DFT results

r2SCAN+rVV10 run on rhombohedral Ga12La5SrBa2 (R-3m) finished: weighted surface energy of the Wulff shape = 0.73 J/m^2, dominant facet family's share of the equilibrium crystal shape (ECS) area = 56 %, flatness of the Wulff polyhedron = 2.52, elongation of the Wulff shape = 1, nanoparticle formation energy (size 5 nm) = -0.507 eV atom⁻¹
r2SCAN+rVV10 run on trigonal Zr3InTe6 (P-31m) finished: formation energy from the elements = -0.91 eV atom⁻¹
r2SCAN+rVV10 run on orthorhombic Sn2Zn7Na2As8 (Pmmn) finished: elongation of the Wulff shape = 1.03, flatness of the Wulff polyhedron = 2.05, dominant facet family's share of the equilibrium crystal shape (ECS) area = 43 %, weighted surface energy of the Wulff shape = 0.60 J/m^2, nanoparticle formation energy (size 5 nm) = -0.202 eV atom⁻¹, Wadell sphericity of the Wulff polyhedron = 0.85
r2SCAN+rVV10 run on orthorhombic VAgCs2Te4 (Fddd) finished: net magnetization = 0.00 μ_B/atom
r²SCAN run on trigonal Sn2Pt9Ta (P-3m1) (remark: with spin-orbit coupling) finished: energy above the convex hull of competing phases = 45 meV/atom
r²SCAN run on Rb2BaSiO4 (P213), (110) surface finished: VBM depth below vacuum = 4.40 eV
r²SCAN run on MgZrAs2 (P63mc), (10-12) surface finished: surface energy σ = 0.93 J/m^2
r²SCAN run on 2H-NbSe2, spin-restricted finished: ρ = 6.02 g/cc, atomisation energy per atom = 4.82 eV atom⁻¹, electronic density of states at the Fermi level N(EF) = 0.937 per eV per atom [experimental value: NbSe2 (hexagonal, P63/mmc): density = 6.3 g/cm³ (298 K)]
HSE06 run on orthorhombic GaBaI3 (Pnma) finished: net magnetization = 0.00 μ_B/atom
r2SCANh run on orthorhombic AuNa2As (Cmcm) finished: calculated lowest direct bandgap = 0.97 eV, calculated band-gap energy (incl. SOC) = 0.85 eV, ρ = 5.89 g/cc, energy above the convex hull of competing phases = -76 meV/atom
r2SCAN+U run on orthorhombic GaNdBaO4 (P212121) finished: formation energy from the elements = -3.05 eV atom⁻¹
r2SCAN+rVV10 run on orthorhombic ZnRh3Sr3 (Cmcm) finished: ρ = 6.51 g/cc, energy above the convex hull of competing phases = -10 meV/atom, atomisation energy per atom = 3.89 eV atom⁻¹, electronic density of states at the Fermi level N(EF) = 0.41 per eV per atom